Within PW91, Ta3NiSi4 in Pm (remark: doubtful: it includes the strain energy of another functional's geometry) is found to have a heat of formation of -0.29 eV/atom.

Ta5CrC3Si3 in Cm was studied in PW91 (remark: doubtful: it includes the strain energy of another functional's geometry), where its heat of formation equals -0.29 eV/atom.

HfNbZr2O8 in I-42m was studied in r2SCAN (remark: doubtful: it includes the strain energy of another functional's geometry), where its heat of formation equals -3.44 eV/atom.

ScInGa2O6 in P3m1 was studied in PBEsol, where its heat of formation equals -2.19 eV/atom.

Within LAK, ZrAl3-type MnPd3 (remark: doubtful: it includes the strain energy of another functional's geometry) is found to have a heat of formation of -0.32 eV/atom.

Rb3GaO3 in C2/m was studied in MACE-MPA-0+D3(BJ) (machine-learned potential), where its heat of formation equals -1.76 eV/atom.

Within PET-OMat-S (machine-learned potential), C3Si5 in P3m1 is found to have a heat of formation of 0.56 eV/atom.

SbAs in Pm-3m was studied in r2SCAN, where its heat of formation equals 0.45 eV/atom.

Within PBE+U, K4Ni3ZnF12 in Im-3m is found to have a heat of formation of -2.71 eV/atom.

Within PBEsol, MgLa2O4 in I4/mmm is found to have a heat of formation of -3.27 eV/atom.

NbSn3S4Se4 in Pm was studied in PBE+D3(BJ), where its heat of formation equals -0.39 eV/atom.

ordered Ga0.6Al0.4As0.8Sb0.2 in R3m was studied in PET-MAD-S 1.6 (machine-learned potential), where its heat of formation equals -0.42 eV/atom.

Cd3SSeTe in P3m1 was studied in PET-OMat-S (machine-learned potential), where its heat of formation equals -0.55 eV/atom.

Within MACE-MPA-0 (machine-learned potential), HfZrGe2N4 in Pmm2 is found to have a heat of formation of -0.42 eV/atom.

TaPO in P21/c was studied in PBE, where its heat of formation equals -1.38 eV/atom.

CdZnSi2Se6 in R3 was studied in PBE (remark: doubtful: it includes the strain energy of another functional's geometry), where its heat of formation equals -0.33 eV/atom.

Within PET-OMat-S (machine-learned potential), TaW2SnSe8 in Pmm2 (remark: doubtful: it includes the strain energy of another functional's geometry) is found to have a heat of formation of -0.37 eV/atom.

Ca3Cu2O4Cl2 in I4/mmm was studied in SevenNet-l3i5 (machine-learned potential) (remark: doubtful: it includes the strain energy of another functional's geometry), where its heat of formation equals -1.96 eV/atom.

InBAsP in Pmn21 was studied in PBEsol, where its heat of formation equals 0.01 eV/atom.

Within PBE, Nd2Mn2In in P4/mbm is found to have a heat of formation of 0.01 eV/atom.

Within PET-OMat-S (machine-learned potential), ordered Ta0.25Nb0.75As0.5P0.5 in Cm is found to have a heat of formation of -0.80 eV/atom.

InAuO in Cmme was studied in SevenNet-l3i5 (machine-learned potential) (remark: doubtful: it relaxed to a cell whose proportions differ from the given one's by over 8%), where its heat of formation equals -0.31 eV/atom.

Within SevenNet-l3i5 (machine-learned potential), Ce2HfO6 in P-3m1 is found to have a heat of formation of -3.43 eV/atom.

YAlSe3 in P63/mmc was studied in PW91 (remark: doubtful: it includes the strain energy of another functional's geometry), where its heat of formation equals -1.28 eV/atom.

Mn4Hg3Pd in Im-3m was studied in LDA, where its heat of formation equals 0.37 eV/atom.

Within PBEsol, SrCoOTe in Cmcm is found to have a heat of formation of -1.08 eV/atom.

Within PBEsol, TaAs in P63mc is found to have a heat of formation of 0.17 eV/atom.

Pr2SnGe2 in P4/mbm was studied in PBEsol, where its heat of formation equals -0.75 eV/atom.

InBiGaAlSb4 in Aem2 was studied in PBEsol, where its heat of formation equals 0.06 eV/atom.

ordered Hg0.5Mg0.5Se in P3m1 was studied in PBE+D3(BJ) (remark: doubtful: it includes the strain energy of another functional's geometry), where its heat of formation equals -0.70 eV/atom.

PdPtTe2 in P-3m1 was studied in PBE, where its heat of formation equals -0.23 eV/atom.

Within SevenNet-l3i5+D3(BJ) (machine-learned potential), ordered Sc0.5Al0.5N in P-6m2 is found to have a heat of formation of -1.51 eV/atom.